First-principles data

Formula  System  Method  Remark  Result
gas-phase reaction GaH3(PH3) → GaH3 + PH3  -  r²SCAN-D4//PBE0-D3(BJ)  this method missed its lab check  bond dissociation enthalpy at 298 K 57.6 kJ/mol
gas-phase reaction Ir(EtCp)(CO)2 → Ir(CO)2 + EtCp  -  ωB97M-V//PBE0-D3(BJ)  not checked against measurements; spin-orbit coupling is treated only roughly  bond dissociation enthalpy at 298 K 381.2 kJ/mol; Gibbs energy of reaction at 298 K and 1 bar 326 kJ/mol; Gibbs energy of reaction at 500 K and 1 bar 287 kJ/mol; Gibbs energy of reaction at 700 K and 1 bar 248 kJ/mol
gas-phase reaction CoI → Co + I  -  r²SCAN-D4//PBE0-D3(BJ)  spin-orbit coupling is treated only roughly  bond dissociation enthalpy at 298 K 269.3 kJ/mol
the gas-phase reaction SiI → Si + I  -  CCSD(T)//PBE0-D3(BJ)  -  bond dissociation enthalpy at 298 K 290.4 kJ/mol
gas-phase reaction Ge(NMe2)2 → Ge(NMe2) + NMe2  -  ωB97M(2)//PBE0-D3(BJ)  not checked against measurements  bond dissociation enthalpy at 298 K 292.4 kJ/mol
gas-phase reaction Ag(tfac) → Ag + tfac  tfac: trifluoroacetylacetonato  ωB97M-V//PBE0-D3(BJ)  not checked against measurements  bond dissociation enthalpy at 298 K 265.5 kJ/mol; Gibbs energy of reaction at 298 K and 1 bar 225 kJ/mol; Gibbs energy of reaction at 500 K and 1 bar 197 kJ/mol; Gibbs energy of reaction at 700 K and 1 bar 169 kJ/mol
gas-phase reaction AuMe3(PMe3) → AuMe3 + PMe3  -  ωB97M(2)//PBE0-D3(BJ)  this method missed its lab check  bond dissociation enthalpy at 298 K 183.5 kJ/mol
gas-phase reaction GeF4(py) → GeF4 + pyridine  py: pyridine  r²SCAN-D4//PBE0-D3(BJ)  not checked against measurements  bond dissociation enthalpy at 298 K 82.2 kJ/mol
the gas-phase reaction TiCp2(OtBu)2 → TiCp2(OtBu) + OtBu  -  ωB97M-V//PBE0-D3(BJ)  not checked against measurements  bond dissociation enthalpy at 298 K 250.2 kJ/mol; Gibbs energy of reaction at 298 K and 1 bar 188 kJ/mol; Gibbs energy of reaction at 500 K and 1 bar 145 kJ/mol; Gibbs energy of reaction at 700 K and 1 bar 103 kJ/mol
gas-phase reaction Hf(NMe2)3(OEt) → Hf(NMe2)3 + OEt  -  PBE0-D3(BJ)  not checked against measurements  bond dissociation enthalpy at 298 K 480.7 kJ/mol; reaction entropy at 298 K and 1 bar 170 J/(mol K)
gas-phase reaction AlMe2(acac) → AlMe(acac) + Me  acac: acetylacetonato  ωB97M-V//PBE0-D3(BJ)  not checked against measurements  bond dissociation enthalpy at 298 K 381.8 kJ/mol; Gibbs energy of reaction at 298 K and 1 bar 334 kJ/mol; Gibbs energy of reaction at 500 K and 1 bar 300 kJ/mol; Gibbs energy of reaction at 700 K and 1 bar 267 kJ/mol
gas-phase reaction ReCp(CO)2(CNMe) → ReCp(CO)(CNMe) + CO  CNMe: methyl isocyanide  ωB97M(2)//PBE0-D3(BJ)  not checked against measurements; a ground state's spin is unsure  bond dissociation enthalpy at 298 K 296.1 kJ/mol
gas-phase reaction Ti(NHMe)4 → Ti(NHMe)3 + NHMe  -  r²SCAN-D4//PBE0-D3(BJ)  not checked against measurements  bond dissociation enthalpy at 298 K 334.0 kJ/mol
gas-phase reaction Al(NMe2)(OH)2 → Al(NMe2)(OH) + OH  -  PBE0-D3(BJ)  not checked against measurements  bond dissociation enthalpy at 298 K 512.0 kJ/mol; reaction entropy at 298 K and 1 bar 156 J/(mol K)
gas-phase reaction Zr(NMe2)3 → Zr(NMe2)2 + NMe2  -  PBE0-D3(BJ)  not checked against measurements; a ground state's spin is unsure  bond dissociation enthalpy at 298 K 370.0 kJ/mol; reaction entropy at 298 K and 1 bar 175 J/(mol K)
the gas-phase reaction SF4 → SF3 + F  -  ωB97M(2)//PBE0-D3(BJ)  not checked against measurements  bond dissociation enthalpy at 298 K 392.0 kJ/mol
the gas-phase reaction BMe3(PH3) → BMe3 + PH3  -  CCSD(T)//PBE0-D3(BJ)  -  bond dissociation enthalpy at 298 K 9.6 kJ/mol
gas-phase reaction In(dmamp) → In + dmamp  dmamp: 1-dimethylamino-2-methyl-2-propoxo  ωB97M(2)//PBE0-D3(BJ)  not checked against measurements; spin-orbit coupling is treated only roughly  bond dissociation enthalpy at 298 K 378.8 kJ/mol
gas-phase reaction AlCl(OH)2 → AlCl(OH) + OH  -  ωB97M(2)//PBE0-D3(BJ)  not checked against measurements  bond dissociation enthalpy at 298 K 532.6 kJ/mol
gas-phase reaction MgCpI → MgCp + I  -  CCSD(T)//PBE0-D3(BJ)  not checked against measurements  bond dissociation enthalpy at 298 K 341.6 kJ/mol
gas-phase reaction FeCpEt(CO)2 → FeCpEt(CO) + CO  -  ωB97M(2)//PBE0-D3(BJ)  this method missed its lab check; a ground state's spin is unsure  bond dissociation enthalpy at 298 K 156.7 kJ/mol
gas-phase reaction Ti(NCO)(OMe)3 → Ti(OMe)3 + NCO  -  PBE0-D3(BJ)  not checked against measurements  bond dissociation enthalpy at 298 K 421.1 kJ/mol; reaction entropy at 298 K and 1 bar 202 J/(mol K)
the gas-phase reaction WFCl5 → WFCl4 + Cl  -  PBE0-D3(BJ)  -  bond dissociation enthalpy at 298 K 222.0 kJ/mol; reaction entropy at 298 K and 1 bar 150 J/(mol K)
gas-phase reaction Pt(OAc)2 → Pt(OAc) + OAc  -  PBE0-D3(BJ)  not checked against measurements  bond dissociation enthalpy at 298 K 448.4 kJ/mol; reaction entropy at 298 K and 1 bar 224 J/(mol K)